gaseous SiHFI, name: fluoroiodosilyl radical
functional: ωB97M-V//ωB97X-D3(BJ)
E(cation, optimized) − E(cation, neutral geometry): -1.06 eV
anion energy change on optimisation from the neutral molecule's geometry: -0.86 eV

gaseous SnH3Ph, name: trihydrido(phenyl)tin
functional: ωB97M-V//ωB97X-D3(BJ)
E(cation, optimized) − E(cation, neutral geometry): -0.24 eV

gaseous ZnMe(OEt), name: ethoxo(methyl)zinc
functional: ωB97M-V//ωB97X-D3(BJ)
E(cation, optimized) − E(cation, neutral geometry): -0.32 eV

gaseous PtF5, name: platinum pentafluoride
functional: ωB97M-V//ωB97X-D3(BJ)
E(cation, optimized) − E(cation, neutral geometry): -0.24 eV
anion energy change on optimisation from the neutral molecule's geometry: -0.27 eV

gaseous GaMe2(Me-amd), name: (N,N'-dimethylacetamidinato)dimethylgallium
functional: ωB97M-V//ωB97X-D3(BJ)
E(cation, optimized) − E(cation, neutral geometry): -0.29 eV

gaseous Ta(allyl)Cl4, name: (allyl)tetrachlorotantalum
functional: ωB97M-V//ωB97X-D3(BJ)
E(cation, rearranged minimum) − E(cation, neutral geometry): -0.96 eV
anion energy change on optimisation from the neutral molecule's geometry: -0.39 eV

gaseous GeCl(OEt), name: chloro(ethoxo)germanium
functional: ωB97M-V//ωB97X-D3(BJ)
E(cation, optimized) − E(cation, neutral geometry): -0.65 eV
anion energy change on optimisation from the neutral molecule's geometry: -0.32 eV

gaseous NbO(NH2)2, name: diamidooxoniobium
functional: ωB97M-V//ωB97X-D3(BJ)
E(cation, optimized) − E(cation, neutral geometry): -0.33 eV
anion energy change on optimisation from the neutral molecule's geometry: -0.06 eV

gaseous TaO2F, name: fluorodioxotantalum
functional: ωB97M-V//ωB97X-D3(BJ)
E(cation, optimized) − E(cation, neutral geometry): -0.31 eV
anion energy change on optimisation from the neutral molecule's geometry: -0.12 eV

gaseous Zr(NH2)(NMe2)2, name: amidobis(dimethylamido)zirconium
functional: ωB97M-V//ωB97X-D3(BJ)
E(cation, optimized) − E(cation, neutral geometry): -0.13 eV

gaseous Ni(CO)3(PH3), name: tricarbonyl(phosphine)nickel
functional: ωB97M-V//ωB97X-D3(BJ)
E(cation, optimized) − E(cation, neutral geometry): -0.61 eV

gaseous RhF3, name: rhodium trifluoride
functional: ωB97M-V//ωB97X-D3(BJ)
remark: a ground state's spin is unsure
E(cation, optimized) − E(cation, neutral geometry): -0.15 eV
anion energy change on optimisation from the neutral molecule's geometry: -0.54 eV

gaseous Nb(OH), name: hydroxoniobium
functional: ωB97M-V//ωB97X-D3(BJ)
E(cation, optimized) − E(cation, neutral geometry): -0.27 eV
anion energy change on optimisation from the neutral molecule's geometry: -0.03 eV

gaseous Sn(CH2Ph)Cl3, name: (benzyl)trichlorotin
functional: ωB97M-V//ωB97X-D3(BJ)
E(cation, optimized) − E(cation, neutral geometry): -0.32 eV
anion energy change on optimisation from the neutral molecule's geometry: -1.44 eV

gaseous GeH3(NHtBu), name: (tert-butylamino)germane
functional: ωB97M-V//ωB97X-D3(BJ)
E(cation, optimized) − E(cation, neutral geometry): -0.56 eV

gaseous HfCl, name: hafnium monochloride
functional: ωB97M-V//ωB97X-D3(BJ)
remark: spin-contaminated
E(cation, optimized) − E(cation, neutral geometry): -0.14 eV

gaseous BN, name: boron mononitride
functional: ωB97M-V//ωB97X-D3(BJ)
E(cation, optimized) − E(cation, neutral geometry): -0.28 eV
anion energy change on optimisation from the neutral molecule's geometry: -0.07 eV

gaseous IrFCl, name: chlorofluoroiridium
functional: ωB97M-V//ωB97X-D3(BJ)
E(cation, optimized) − E(cation, neutral geometry): -0.05 eV
anion energy change on optimisation from the neutral molecule's geometry: -0.05 eV

gaseous BiMe2, name: dimethylbismuth
functional: ωB97M-V//ωB97X-D3(BJ)
E(cation, optimized) − E(cation, neutral geometry): -0.04 eV
anion energy change on optimisation from the neutral molecule's geometry: -0.05 eV

gaseous Sc(NH2), name: amidoscandium
functional: ωB97M-V//ωB97X-D3(BJ)
remark: not a one-electron transition, so may not be a spectrum's first strong band
E(cation, optimized) − E(cation, neutral geometry): -0.01 eV

gaseous Sb(SiMe3)2, name: bis(trimethylsilyl)antimony
functional: ωB97M-V//ωB97X-D3(BJ)
remark: a ground state's spin is unsure
E(cation, optimized) − E(cation, neutral geometry): -0.38 eV

gaseous Rh(CNMe), name: (methyl isocyanide)rhodium
functional: ωB97M-V//ωB97X-D3(BJ)
E(cation, optimized) − E(cation, neutral geometry): -0.16 eV
anion energy change on optimisation from the neutral molecule's geometry: -0.43 eV

gaseous InMe2(OAc), name: (acetato)dimethylindium
functional: ωB97M-V//ωB97X-D3(BJ)
E(cation, optimized) − E(cation, neutral geometry): -1.02 eV

gaseous Me-amd, name: the neutral radical of the N,N'-dimethylacetamidinato ligand
functional: ωB97M-V//ωB97X-D3(BJ)
E(cation, rearranged minimum) − E(cation, neutral geometry): -0.85 eV
anion energy change on optimisation from the neutral molecule's geometry: -0.21 eV